Relaxed structures from a DFT study of interstitial Pd in Zn4SeS3 (P-43m)

They can include metastable forms and reference structures, such as a clean host or a free molecule. Learned potentials proposed many of the starting structures, and made any amorphous part.

A periodic cell (PdS36Se12Zn48, charge +1, atomic moments summing to 0.9 μB), relaxed in r2SCAN:
97
Lattice="5.4591 10.9182 5.4591 5.4591 5.4591 -10.9182 -5.4591 10.9182 -5.4591" pbc="T T T"
Zn 1.322 17.996 -14.939
Zn 4.025 12.296 -12.293
Zn 1.391 14.978 -12.345
Zn 4.021 23.223 -12.286
Se 0.002 10.912 -10.896
Se 5.439 10.94 -10.893
S 2.736 13.684 -10.931
Se 0.017 16.404 -10.942
S 2.723 19.092 -10.938
Se 5.433 21.809 -10.921
Zn -1.406 15.009 -9.575
Zn 4.004 9.551 -9.531
Zn 1.424 12.332 -9.549
Zn 6.849 12.345 -9.512
Zn 4.066 15.005 -9.513
Zn 1.405 17.787 -9.509
Zn 6.861 17.778 -9.515
Zn 4.04 20.413 -9.525
Zn 6.829 23.148 -9.482
S 2.737 5.448 -8.183
S 2.71 10.946 -8.178
S 8.16 10.945 -8.172
S 0.051 13.727 -8.25
S 5.459 13.674 -8.183
S 2.748 16.41 -8.184
S 5.456 19.103 -8.192
S 2.735 21.83 -8.192
S 8.183 21.798 -8.157
S 5.469 24.536 -8.178
S 5.394 8.267 -8.141
S -2.716 10.923 -8.119
Zn 1.39 9.512 -6.881
Zn 4.067 12.338 -6.86
Zn -1.33 12.545 -6.902
Zn 1.432 15.017 -6.859
Zn 6.863 14.995 -6.85
Zn 1.41 20.452 -6.85
Zn 4.028 6.86 -6.845
Zn 6.859 9.549 -6.818
Zn 4.074 17.794 -6.837
Zn 6.838 20.406 -6.84
Zn 4.06 23.208 -6.85
Se 0.032 5.421 -5.454
S 2.724 8.224 -5.457
Se -5.427 10.916 -5.453
Pd -2.728 10.92 -5.457
Se -0.03 10.928 -5.463
S 2.707 13.637 -5.466
S -2.73 13.825 -5.457
Se 0.016 16.406 -5.481
S 8.196 19.083 -5.458
Se 5.46 10.953 -5.446
S 8.198 13.674 -5.442
Se 5.455 16.374 -5.45
S 2.745 19.132 -5.441
S 2.735 24.539 -5.449
Zn 1.426 6.848 -4.089
Zn 4.068 9.546 -4.053
Zn 4.058 14.95 -4.076
Zn 1.435 17.762 -4.084
Zn 6.866 17.757 -4.058
Zn -1.324 9.311 -4.019
Zn 1.39 12.335 -4.033
Zn 6.875 12.328 -4.044
Zn 9.542 14.959 -4.019
Zn -1.368 15.074 -4.022
Zn 4.081 20.43 -4.021
S 2.76 5.488 -2.754
S -2.736 10.922 -2.801
S -0.053 19.039 -2.779
S 0.011 2.758 -2.722
S 0.052 8.124 -2.675
S 5.469 8.214 -2.731
S 2.729 10.935 -2.726
S 5.457 13.641 -2.728
S -0.011 13.669 -2.737
S 2.73 16.346 -2.749
S 5.466 19.08 -2.717
Zn 1.377 4.159 -1.433
Zn 4.07 6.892 -1.409
Zn 1.412 9.548 -1.385
Zn -1.401 12.323 -1.432
Zn 4.075 12.32 -1.381
Zn 6.87 14.941 -1.405
Zn 1.397 14.976 -1.396
Zn 4.098 17.687 -1.425
Zn 1.336 20.227 -1.449
S 2.725 8.198 -0.003
Se -0.01 10.937 -0.011
Se 5.473 10.923 0.02
S 2.726 13.646 0
S 2.732 18.941 0.001
Zn 4.041 9.53 1.385
Zn 6.858 12.322 1.433
Zn 4.046 14.972 1.39
S 2.738 10.928 2.736
Zn 4.078 12.336 4.037

A periodic cell (PdS18Se6Zn24), relaxed in r2SCAN with forces of up to 0.18 eV/Å left:
49
Lattice="-5.4591 -5.4591 5.4591 -5.4591 5.4591 5.4591 -5.4591 0 -10.9182" pbc="T T T"
S -8.178 -0.029 -8.181
Zn -9.458 -1.408 -6.855
Zn -6.873 1.386 -6.85
Se -5.493 -0.019 -5.453
S -8.177 2.73 -5.453
S -8.188 -2.755 -5.443
Se -10.842 0.164 -5.391
Zn -9.562 -4.059 -4.076
Zn -12.301 -1.386 -3.977
Zn -6.864 -1.428 -4.049
Zn -9.426 1.464 -3.947
S -2.804 -0.077 -2.775
S -5.505 2.707 -2.752
S -10.919 -2.755 -2.7
S -13.653 -0.032 -2.703
S -8.178 -0.035 -2.704
S -10.931 2.725 -2.696
Zn -6.893 -4.087 -1.4
Zn -9.529 -1.422 -1.384
Zn -4.106 -1.444 -1.381
Zn -12.325 1.382 -1.385
Zn -6.862 1.384 -1.388
Zn -9.538 4.066 -1.384
S -8.222 -2.766 -0.001
Se -10.921 -0.013 0.003
Se -5.502 -0.039 0.006
S -8.208 2.711 -0.018
Zn -9.564 -4.069 1.389
Zn -6.883 -1.453 1.402
Zn -12.336 -1.386 1.404
Zn -9.53 1.398 1.396
Zn -6.872 4.026 1.372
Zn -4.149 1.298 1.491
S -5.396 -2.819 2.563
S -13.687 -0.009 2.722
S -8.224 -0.015 2.721
S -10.946 2.695 2.738
S -5.499 2.72 2.736
Zn -6.947 -4.259 4.034
Zn -9.563 -1.455 4.049
Zn -6.876 1.384 4.059
Zn -4.08 4.013 4.065
Pd -6.439 -1.903 4.51
Se -10.947 -0.035 5.43
S -8.191 2.714 5.446
S -8.382 -2.823 5.523
Se -5.468 5.404 5.466
Zn -9.451 1.291 6.781
Zn -6.864 4.02 6.861

A periodic cell (PdS18Se6Zn24), relaxed in r2SCAN with forces of up to 0.13 eV/Å left:
49
Lattice="-5.4591 -5.4591 5.4591 -5.4591 5.4591 5.4591 -5.4591 0 -10.9182" pbc="T T T"
S -8.101 -0.211 -7.962
Zn -6.832 1.391 -6.841
Se -10.902 0.033 -5.457
S -8.174 2.724 -5.47
S -8.182 -2.767 -5.422
Se -5.439 -0.004 -5.416
Zn -12.294 -1.391 -4.063
Zn -6.861 -1.408 -4.055
Zn -9.491 1.395 -4.07
Zn -9.495 -4.066 -4.011
Zn -12.285 4.005 -4.046
S -10.885 -2.708 -2.697
S -5.478 -2.718 -2.693
S -13.633 -0.004 -2.741
S -8.196 -0.012 -2.741
S -2.778 0.012 -2.689
S -10.874 2.692 -2.724
S -5.525 2.728 -2.737
Zn -6.884 -4.039 -1.372
Zn -14.923 -1.429 -1.436
Zn -9.513 -1.369 -1.369
Zn -12.318 1.405 -1.404
Zn -6.935 1.416 -1.413
Zn -9.542 4.064 -1.386
Zn -4.08 -1.384 -1.35
S -8.23 -2.738 0.031
Se -16.29 -0.032 0
Se -10.931 0.016 0.014
Se -5.593 -0.034 -0.012
S -8.219 2.739 0.012
Pd -2.196 1.154 1.137
Zn -9.545 -4.055 1.441
Zn -12.348 -1.378 1.39
Zn -6.93 -1.431 1.448
Zn -9.558 1.435 1.409
Zn -6.952 4.107 1.403
Zn -4.495 1.426 1.495
S -5.465 -2.755 2.707
S -8.242 0.029 2.718
S -13.646 -0.008 2.766
S -5.62 2.812 2.831
Zn -6.848 -4.079 4.042
Zn -9.649 -1.338 3.993
Zn -4.149 -1.503 4.141
Zn -6.948 1.363 4.121
S -8.097 -2.485 5.24
Se -10.963 0.014 5.49
S -8.218 2.736 5.49
Zn -9.517 1.389 6.866

A periodic cell (PdS18Se6Zn24, charge +1, atomic moments summing to 0.8 μB), relaxed in r2SCAN with forces of up to 0.16 eV/Å left:
49
Lattice="-5.4591 -5.4591 5.4591 -5.4591 5.4591 5.4591 -5.4591 0 -10.9182" pbc="T T T"
Zn -6.87 -1.394 -9.503
Zn -6.875 1.404 -6.861
S -8.254 -2.701 -5.575
Se -5.445 0.033 -5.458
S -8.193 2.717 -5.466
Zn -9.676 -4.057 -4.064
Zn -6.944 -1.226 -4.115
Zn -9.528 1.417 -4.069
S -10.952 -2.71 -2.724
S -8.215 0.042 -2.706
S -2.707 0.014 -2.74
S -10.935 2.722 -2.741
Zn -9.502 -1.426 -1.428
Zn -12.326 1.378 -1.45
Zn -6.837 1.411 -1.397
Zn -3.956 -1.301 -1.295
Zn -9.617 3.956 -1.311
Zn -6.943 -4.137 -1.224
S -8.214 -2.715 0.027
Se -10.888 -0.009 -0.025
Se -5.463 0.02 0.018
S -8.159 2.736 -0.002
Zn -9.519 -4.045 1.44
Zn -12.306 -1.437 1.378
Zn -6.85 -1.397 1.394
Zn -9.429 1.376 1.396
Zn -4.06 1.421 1.403
Zn -6.838 4.062 1.411
Pd -12.522 1.727 1.723
S -10.918 -2.724 2.734
S -5.476 -2.74 2.705
S -13.715 -0.113 2.749
S -8.158 -0.017 2.74
S -2.73 0.011 2.727
S -5.46 2.728 2.735
S -10.737 2.779 2.773
Zn -9.499 -1.409 4.044
Zn -4.18 -1.305 3.962
Zn -6.86 -4.045 4.057
Zn -6.857 1.409 4.061
Zn -4.058 4.045 4.057
Se -5.484 5.435 5.436
S -8.189 -2.733 5.454
Se -10.883 -0.016 5.467
Se -5.478 0.012 5.477
S -8.169 2.723 5.484
Zn -6.89 -1.392 6.849
Zn -9.51 1.407 6.867
S -8.209 -0.014 8.184

A periodic cell (PdS18Se6Zn24, charge +1, atomic moments summing to 0.8 μB), relaxed in r2SCAN with forces of up to 0.13 eV/Å left:
49
Lattice="-5.4591 -5.4591 5.4591 -5.4591 5.4591 5.4591 -5.4591 0 -10.9182" pbc="T T T"
S -8.197 0.004 -8.171
Zn -6.879 1.416 -6.85
Zn -9.53 -1.379 -6.845
Se -5.51 -0.038 -5.472
S -8.232 2.718 -5.47
S -8.23 -2.735 -5.445
Zn -9.559 -4.07 -4.073
Zn -6.875 -1.446 -4.065
Zn -9.565 1.407 -4.075
Zn -4.199 1.108 -3.852
S -10.959 -2.745 -2.752
S -8.203 0.002 -2.773
S -2.688 -0.064 -2.664
S -10.939 2.714 -2.716
S -5.539 2.74 -2.608
Zn -9.6 -1.338 -1.545
Zn -12.453 1.454 -1.478
Zn -9.542 4.038 -1.39
Zn -4.056 -1.438 -1.347
Zn -6.973 1.304 -1.317
S -7.95 -2.697 -0.104
Se -5.43 0.025 0.006
Se -0.024 -0.018 0.009
Se -10.986 0.098 0.007
S -8.204 2.736 0.006
Pd -9.809 -1.963 0.918
Zn -12.447 -1.417 1.396
Zn -6.783 -1.372 1.448
Zn -1.422 -1.394 1.421
Zn -9.502 1.427 1.419
Zn -4.043 1.418 1.423
Zn -6.846 4.031 1.398
S -13.701 -0.011 2.725
S -8.176 0.013 2.748
S -10.899 2.741 2.725
S -5.465 2.718 2.732
S -5.446 -2.735 2.761
Zn -12.247 1.309 3.944
Zn -6.851 -4.042 4.086
Zn -9.496 -1.388 4.092
Zn -6.863 1.422 4.083
Zn -4.1 4.06 4.058
S -8.192 -2.732 5.463
Se -10.929 -0.003 5.47
Se -5.482 -0.003 5.463
S -8.195 2.714 5.499
Zn -6.879 -1.399 6.847
Zn -9.541 1.398 6.872
S -8.226 -0.029 8.179

A periodic cell (PdS18Se6Zn24, charge +1, atomic moments summing to 0.8 μB), relaxed in r2SCAN:
49
Lattice="-5.4591 -5.4591 5.4591 -5.4591 5.4591 5.4591 -5.4591 0 -10.9182" pbc="T T T"
Zn -6.901 -1.464 -9.394
Zn -6.858 1.401 -6.861
Zn -9.527 -1.373 -6.838
S -8.178 -2.705 -5.477
Se -5.471 0.003 -5.475
S -8.179 2.71 -5.454
Zn -6.876 -1.366 -4.074
Zn -9.515 1.392 -4.068
Zn -9.409 -3.917 -3.926
S -2.82 -0.009 -2.861
S -10.932 -2.699 -2.709
S -8.197 0.004 -2.734
S -10.908 2.712 -2.724
S -5.494 2.758 -2.717
Zn -4.24 -1.415 -1.454
Zn -6.878 -4.071 -1.387
Zn -14.904 -1.447 -1.445
Zn -9.532 -1.357 -1.391
Zn -12.32 1.393 -1.394
Zn -6.88 1.397 -1.411
Zn -9.53 4.059 -1.39
S -8.202 -2.718 -0.021
Se -10.936 0.007 0.008
Se -5.486 0.005 -0.007
Se -16.133 0.07 0.044
S -8.214 2.707 -0.022
Zn -9.632 -3.945 1.329
Zn -6.87 4.022 1.344
Zn -12.341 -1.384 1.394
Zn -6.9 -1.382 1.371
Zn -9.535 1.401 1.387
Zn -4.035 1.371 1.356
S -5.47 -2.684 2.719
S -8.211 -0.003 2.704
S -2.736 0.003 2.734
S -10.984 2.697 2.686
S -5.438 2.704 2.691
S -13.656 -0.006 2.752
Zn -6.912 -3.913 4.009
Zn -9.53 -1.374 4.044
Zn -6.859 1.357 4.021
Pd -7.128 4.524 4.507
Se -5.463 0.018 5.449
S -8.275 2.617 5.436
S -8.203 -2.692 5.459
Se -10.936 -0.006 5.451
Zn -6.838 -1.381 6.839
Zn -9.617 1.331 6.942
S -8.169 0.007 8.166

A periodic cell (PdS18Se6Zn24), relaxed in r2SCAN:
49
Lattice="-5.4591 -5.4591 5.4591 -5.4591 5.4591 5.4591 -5.4591 0 -10.9182" pbc="T T T"
Zn -6.776 1.305 -6.968
Zn -9.518 -1.4 -6.843
Zn -9.523 4.022 -6.842
S -8.103 2.626 -5.582
Se -5.439 -0.017 -5.451
S -8.207 -2.735 -5.439
Zn -6.856 -1.41 -4.06
Zn -12.313 4.029 -4.056
Zn -9.506 -4.072 -4.041
Zn -12.323 -1.393 -4.044
Zn -9.504 1.347 -4.048
Pd -9.37 3.93 -3.93
S -10.899 -2.725 -2.749
S -5.425 -2.695 -2.728
S -8.173 -0.019 -2.712
S -2.72 0.001 -2.749
S -5.438 2.712 -2.71
S -11.041 2.64 -2.646
Zn -9.527 -1.403 -1.393
Zn -4.029 -1.377 -1.388
Zn -6.857 1.398 -1.396
Zn -9.496 4.037 -1.351
Zn -6.772 -3.951 -1.313
Zn -12.408 1.309 -1.313
S -8.192 -2.693 0.031
Se -10.913 -0.021 0.034
Se -5.445 -0.001 0.004
S -8.171 2.711 0.018
Zn -9.509 -4.06 1.397
Zn -12.273 -1.426 1.433
Zn -6.851 -1.368 1.412
Zn -9.513 1.397 1.413
Zn -4.06 1.409 1.401
Zn -6.843 4.047 1.406
S -5.446 -2.705 2.719
S -8.194 -0.001 2.746
S -2.746 -0.031 2.699
S -5.468 2.713 2.742
S -13.561 0.129 2.832
Zn -6.908 -3.988 3.999
Zn -9.521 -1.392 4.071
Zn -6.869 1.399 4.067
Se -5.517 -5.408 5.404
S -8.192 -2.709 5.47
Se -10.906 0.002 5.485
Se -5.47 -0.001 5.461
S -8.187 2.726 5.461
Zn -9.506 1.406 6.875
S -8.221 -0.025 8.202

A periodic cell (PdS18Se6Zn24, charge +2, net moment 2 μB), relaxed in HSE06 with forces of up to 0.14 eV/Å left:
49
Lattice="-5.4591 -5.4591 5.4591 -5.4591 5.4591 5.4591 -5.4591 0 -10.9182" pbc="T T T"
S -8.187 -0.002 -8.175
Zn -6.878 1.388 -6.842
S -8.187 -2.792 -5.461
Se -10.911 0.002 -5.451
Se -5.466 0.003 -5.47
S -8.187 2.818 -5.46
Zn -9.499 1.386 -4.077
Zn -6.83 -1.399 -4.043
Zn -9.672 -3.903 -3.92
S -10.83 2.822 -2.823
S -5.449 -2.709 -2.727
S -13.681 0.023 -2.653
S -8.189 -0.001 -2.746
S -2.696 -0.016 -2.711
S -11.002 -2.639 -2.639
S -5.363 2.625 -2.639
Zn -12.162 1.561 -1.542
Zn -6.814 -4.02 -1.393
Zn -9.489 -1.381 -1.387
Zn -4.042 -1.395 -1.389
Zn -6.866 1.356 -1.361
Zn -9.496 4.1 -1.404
S -8.2 -2.737 -0.014
Se -16.341 0.022 -0.013
Pd -13.646 -0.009 -0.003
Se -10.952 0.025 0.009
Se -5.458 -0.035 0
S -8.215 2.728 -0.035
Zn -9.471 -4.11 1.391
Zn -6.876 -1.395 1.388
Zn -1.428 -1.381 1.387
Zn -9.509 1.45 1.434
Zn -4.048 1.356 1.36
Zn -6.894 4.066 1.358
Zn -12.125 -1.543 1.552
S -5.553 2.625 2.635
S -5.468 -2.708 2.725
S -13.612 0.022 2.651
S -8.22 -0.015 2.71
Zn -4.252 3.914 3.905
Zn -6.865 -4.01 4.026
Zn -4.087 -1.399 4.043
Zn -9.483 -1.393 4.099
Zn -6.904 1.351 4.068
S -8.16 -2.73 5.491
Se -10.917 -0.005 5.458
S -8.176 2.723 5.472
Zn -6.88 -1.36 6.862
Zn -9.563 1.44 6.85

A periodic cell (PdS18Se6Zn24, charge +1, net moment 1 μB), relaxed in HSE06:
49
Lattice="-5.4591 -5.4591 5.4591 -5.4591 5.4591 5.4591 -5.4591 0 -10.9182" pbc="T T T"
Zn -6.825 1.319 -6.858
Se -5.377 0.007 -5.457
S -8.171 -2.544 -5.448
S -8.172 2.59 -5.448
Zn -12.296 4.069 -4.079
Zn -9.565 -3.818 -4.008
Zn -12.352 -1.362 -4.01
Zn -6.799 -1.309 -4.013
Zn -9.518 1.318 -4.035
S -10.841 2.788 -2.778
S -10.963 -2.669 -2.657
S -5.433 -2.689 -2.718
S -8.181 0.003 -2.671
S -2.672 0.001 -2.689
S -5.378 2.66 -2.659
S -13.663 0.029 -2.627
Zn -6.815 -4.03 -1.415
Zn -9.508 -1.389 -1.355
Zn -4.025 -1.388 -1.379
Zn -12.238 1.635 -1.428
Zn -9.454 4.095 -1.426
Zn -6.847 1.385 -1.343
S -8.168 -2.73 0
Se -16.311 0.024 0.004
Pd -13.632 -0.002 0.017
Se -10.95 0.026 0.02
Se -5.44 -0.018 0.011
S -8.181 2.745 -0.005
Zn -9.438 -4.08 1.417
Zn -6.856 -1.389 1.4
Zn -9.521 1.447 1.42
Zn -4.035 1.386 1.366
Zn -6.855 4.081 1.389
Zn -12.206 -1.608 1.464
S -5.449 -2.69 2.74
S -13.599 0.027 2.651
S -8.211 0.001 2.71
S -2.703 0.005 2.694
S -5.504 2.66 2.681
Zn -4.086 -1.308 4.035
Zn -4.139 3.854 4.019
Zn -6.82 -4.014 4.062
Zn -9.486 -1.377 4.091
Zn -6.904 1.379 4.065
S -8.16 -2.714 5.484
Se -10.902 0.017 5.468
Se -5.507 0.007 5.48
S -8.173 2.728 5.481
Zn -9.529 1.427 6.895

A periodic cell (PdS18Se6Zn24), relaxed in HSE06 with forces of up to 0.14 eV/Å left:
49
Lattice="-5.4591 -5.4591 5.4591 -5.4591 5.4591 5.4591 -5.4591 0 -10.9182" pbc="T T T"
Zn -6.847 -1.392 -9.488
Zn -6.868 1.409 -6.845
S -8.276 -2.651 -5.575
S -8.204 2.738 -5.462
Se -5.469 0.005 -5.449
Zn -9.561 -4.054 -4.057
Zn -9.525 1.413 -4.06
Zn -6.873 -1.351 -4.043
S -10.944 -2.728 -2.739
S -8.198 0.021 -2.722
S -2.706 0.039 -2.725
S -10.939 2.704 -2.717
S -5.458 2.732 -2.717
S -5.344 -2.649 -2.637
Zn -9.475 -1.456 -1.457
Zn -6.854 -4.057 -1.355
Zn -12.35 1.387 -1.389
Zn -6.865 1.418 -1.394
Zn -3.975 -1.302 -1.31
Zn -9.589 3.969 -1.317
S -8.194 -2.732 0.009
Se -10.88 -0.062 -0.044
Se -5.473 0.036 0.019
Se -0.008 -0.004 0.002
S -8.19 2.708 0.039
Zn -9.531 -4.054 1.41
Zn -12.333 -1.406 1.414
Zn -6.878 -1.383 1.389
Zn -9.535 1.391 1.429
Zn -4.071 1.444 1.398
Zn -6.869 4.07 1.407
Pd -12.424 1.528 1.509
S -5.473 -2.716 2.696
S -8.194 -0.001 2.738
S -2.728 0.046 2.706
S -5.482 2.736 2.742
S -13.724 -0.112 2.804
Zn -4.135 -1.304 3.97
Zn -6.836 -4.032 4.064
Zn -9.521 -1.396 4.061
Zn -6.883 1.414 4.067
Zn -4.074 4.06 4.061
S -8.187 -2.721 5.453
Se -10.916 -0.009 5.463
Se -5.477 0.028 5.465
S -8.178 2.739 5.498
Zn -6.87 -1.385 6.852
Zn -9.522 1.395 6.862
S -8.2 -0.011 8.191

A periodic cell (PdS18Se6Zn24, charge +4), relaxed in HSE06:
49
Lattice="-5.4591 -5.4591 5.4591 -5.4591 5.4591 5.4591 -5.4591 0 -10.9182" pbc="T T T"
S -8.169 0.01 -8.148
Zn -6.858 1.407 -6.837
Se -5.465 0.017 -5.458
S -8.175 -2.9 -5.446
Se -10.89 0.018 -5.435
S -8.175 2.952 -5.446
Zn -9.494 1.401 -4.051
Zn -12.313 -1.351 -4.037
Zn -6.782 -1.392 -3.988
Zn -9.708 -3.85 -3.86
S -10.806 2.857 -2.836
S -5.41 -2.682 -2.691
S -8.182 0.01 -2.742
S -2.647 -0.021 -2.684
S -11.004 -2.603 -2.599
S -5.321 2.598 -2.598
S -13.698 0.037 -2.543
Zn -12.107 1.598 -1.59
Zn -6.76 -3.957 -1.351
Zn -9.46 -1.377 -1.384
Zn -4.004 -1.374 -1.36
Zn -9.505 4.108 -1.394
Zn -6.847 1.345 -1.341
S -8.22 2.732 -0.055
S -8.214 -2.742 -0.003
Se -16.27 0.041 -0.003
Pd -13.634 0.019 0.012
Se -5.443 -0.043 0.013
Se -10.997 0.052 0.026
Zn -9.442 -4.128 1.424
Zn -6.887 -1.376 1.381
Zn -1.436 -1.378 1.418
Zn -4.037 1.347 1.361
Zn -6.899 4.057 1.36
Zn -9.472 1.509 1.481
Zn -12.038 -1.57 1.614
S -13.573 0.036 2.561
S -5.566 2.6 2.615
S -5.479 -2.683 2.712
S -8.237 -0.019 2.706
Zn -4.31 3.878 3.877
Zn -6.869 -3.954 4.005
Zn -4.118 -1.386 4.01
Zn -9.449 -1.402 4.118
Zn -6.904 1.337 4.057
S -8.129 -2.726 5.53
Se -10.905 -0.018 5.467
S -8.134 2.721 5.485
Zn -9.595 1.504 6.823

A periodic cell (PdS18Se6Zn24, charge -2), relaxed in HSE06:
49
Lattice="-5.4591 -5.4591 5.4591 -5.4591 5.4591 5.4591 -5.4591 0 -10.9182" pbc="T T T"
Se -5.484 0.023 -10.859
Zn -6.888 1.327 -6.918
Zn -9.498 -1.411 -6.849
S -8.039 -2.637 -5.573
Se -5.378 0.022 -5.524
S -8.207 2.647 -5.529
Zn -6.776 -1.354 -4.061
Zn -9.504 1.41 -4.06
Zn -9.048 -3.24 -3.363
S -8.099 0.107 -2.757
S -11.206 -2.634 -2.735
S -2.695 -0.064 -2.706
S -10.939 2.672 -2.738
Zn -7.267 -3.694 -1.715
Zn -9.206 -1.611 -1.504
Zn -4.031 -1.432 -1.381
Zn -12.267 1.261 -1.426
Zn -6.828 1.465 -1.386
Zn -9.497 3.954 -1.419
Se -10.75 -0.137 -0.112
Se -5.459 -0.021 0.003
S -8.172 2.686 0.058
S -8.094 -2.706 0.291
Pd -13.896 0.463 0.52
Zn -12.214 -1.53 1.281
Zn -6.802 4.092 1.346
Zn -9.463 -4.124 1.444
Zn -9.524 1.322 1.383
Zn -4.059 1.403 1.376
Zn -6.787 -1.347 1.557
S -10.844 -2.779 2.722
S -2.766 -0.042 2.675
S -10.826 2.742 2.689
S -5.444 2.736 2.707
S -5.428 -2.757 2.798
S -13.476 -0.32 2.794
S -8.178 0.031 2.801
Zn -6.852 -4.109 4.088
Zn -9.606 -1.333 4.079
Zn -6.833 1.442 4.073
Zn -4.101 4.101 4.102
Se -11.048 0.113 5.346
S -8.26 -2.734 5.382
Se -5.462 -0.008 5.456
S -8.2 2.697 5.487
Zn -6.993 -1.376 6.771
Zn -9.616 1.359 6.807
Zn -6.839 4.036 6.839
S -8.268 0.005 8.129

A periodic cell (PdS18Se6Zn24, charge -4), relaxed in HSE06:
49
Lattice="-5.4591 -5.4591 5.4591 -5.4591 5.4591 5.4591 -5.4591 0 -10.9182" pbc="T T T"
Zn -6.811 -1.337 -9.562
Zn -6.957 1.369 -6.908
S -8.281 -2.742 -5.757
Se -5.51 -0.004 -5.47
S -8.196 2.751 -5.519
Se -10.825 -5.398 -5.408
Zn -7.108 -1.375 -4.246
Zn -9.652 1.514 -4.197
Zn -4.149 1.399 -3.973
Zn -8.922 -3.378 -3.489
S -11.205 -2.765 -2.867
S -8.264 0.377 -2.82
S -2.771 0.147 -2.669
S -10.955 2.77 -2.743
Pd -7.425 -2.1 -1.992
Zn -9.698 -1.438 -1.633
Zn -12.336 1.388 -1.514
Zn -14.971 -1.329 -1.396
Zn -6.845 1.432 -1.357
Zn -9.539 3.993 -1.374
Se -10.974 -0.057 -0.086
Se -5.44 -0.123 -0.14
S -8.228 2.687 0.005
S -8.209 -2.8 0.218
Zn -4.012 1.28 1.201
Zn -12.354 -1.454 1.379
Zn -6.842 -1.394 1.379
Zn -9.504 1.267 1.351
Zn -7.148 3.589 1.912
S -5.505 -2.73 2.73
S -13.691 -0.151 2.719
S -8.203 -0.101 2.725
S -2.749 -0.035 2.672
S -5.076 2.647 2.673
S -10.954 -2.674 2.757
S -10.708 2.526 2.82
Zn -7.093 1.76 3.709
Zn -8.883 3.521 3.707
Zn -4.174 -1.326 3.974
Zn -6.799 -4.099 4.085
Zn -9.574 -1.355 4.097
Zn -12.286 1.101 4.142
Se -5.59 0.12 5.309
S -8.191 -2.736 5.353
Se -11.031 -0.219 5.66
S -8.193 2.654 5.756
Zn -6.944 -1.337 6.709
Zn -9.655 1.336 6.889
S -8.201 -0.006 8.137

A periodic cell (PdS18Se6Zn24, charge -3, net moment 1 μB), relaxed in HSE06 with forces of up to 0.12 eV/Å left:
49
Lattice="-5.4591 -5.4591 5.4591 -5.4591 5.4591 5.4591 -5.4591 0 -10.9182" pbc="T T T"
Se -5.524 0.009 -10.818
Zn -6.936 1.289 -6.954
Zn -9.512 -1.395 -6.802
Se -5.339 0.047 -5.584
S -8.082 -2.554 -5.479
S -8.257 2.534 -5.517
Zn -6.741 -1.269 -4.113
Zn -9.562 1.354 -4.007
Zn -9.191 -3.184 -3.334
S -11.339 -2.633 -2.775
S -8.042 0.127 -2.753
S -2.735 -0.092 -2.741
S -11.027 2.596 -2.673
Zn -7.312 -3.742 -1.767
Zn -9.529 3.911 -1.45
Zn -8.965 -1.666 -1.44
Zn -4.079 -1.455 -1.413
Zn -6.806 1.519 -1.404
Zn -12.357 1.053 -1.34
Zn -14.847 -1.228 -1.249
Se -10.576 -0.259 -0.191
Se -5.478 -0.019 -0.011
S -8.168 2.703 0.055
S -7.935 -2.818 0.373
Pd -13.93 0.548 0.541
Zn -12.304 -1.427 1.1
Zn -9.518 1.282 1.333
Zn -9.487 -4.093 1.445
Zn -4.088 1.407 1.384
Zn -6.777 4.08 1.352
Zn -6.747 -1.344 1.607
S -10.895 -2.717 2.647
S -10.862 2.712 2.632
S -2.809 -0.086 2.651
S -5.404 2.773 2.739
S -5.41 -2.789 2.837
S -13.519 -0.333 2.782
S -8.17 0.04 2.802
Zn -9.639 -1.336 4.031
Zn -6.869 -4.175 4.071
Zn -6.825 1.482 4.051
S -8.328 -2.8 5.285
Se -11.09 0.102 5.293
Se -5.515 -0.001 5.45
S -8.243 2.694 5.457
Zn -7.066 -1.436 6.653
Zn -9.667 1.354 6.756
Zn -6.859 3.981 6.852
S -8.296 -0.024 7.969

A periodic cell (PdS18Se6Zn24, charge -1, net moment 1 μB), relaxed in HSE06:
49
Lattice="-5.4591 -5.4591 5.4591 -5.4591 5.4591 5.4591 -5.4591 0 -10.9182" pbc="T T T"
Zn -6.803 -1.363 -9.462
Zn -6.853 1.39 -6.822
Zn -9.537 4.077 -6.826
S -8.338 -2.592 -5.676
S -8.2 2.729 -5.458
Se -10.89 -5.411 -5.42
Se -5.518 -0.044 -5.393
Zn -12.316 -1.383 -4.058
Zn -9.533 1.421 -4.051
Zn -9.419 -4.011 -4.017
Zn -6.931 -1.486 -3.989
S -10.951 -2.754 -2.745
S -8.188 0.045 -2.727
S -2.669 0.071 -2.718
S -10.977 2.662 -2.694
S -5.465 2.735 -2.729
S -5.258 -2.595 -2.571
Zn -6.9 -4.029 -1.482
Zn -9.435 -1.498 -1.518
Zn -12.399 1.37 -1.351
Zn -6.872 1.435 -1.39
Zn -3.906 -1.271 -1.279
Zn -9.628 3.903 -1.265
Se -10.846 -0.103 -0.072
S -8.215 -2.758 0.001
Se -5.463 0.051 0.025
S -8.195 2.675 0.089
Zn -6.907 -1.382 1.346
Zn -9.549 -4.077 1.406
Zn -12.35 -1.378 1.424
Pd -12.304 1.412 1.396
Zn -4.079 1.485 1.39
Zn -6.869 4.085 1.399
Zn -9.572 1.385 1.473
S -5.501 -2.699 2.653
S -8.187 -0.015 2.746
S -2.728 0.091 2.672
S -5.482 2.763 2.757
S -13.776 -0.212 2.869
Zn -4.161 -1.264 3.891
Zn -6.807 -4.009 4.08
Zn -9.544 -1.384 4.06
Zn -6.898 1.431 4.069
S -8.187 -2.691 5.446
Se -10.95 0.02 5.434
Se -5.489 0.042 5.449
S -8.136 2.76 5.543
Zn -9.536 1.398 6.843
S -8.227 -0.022 8.175
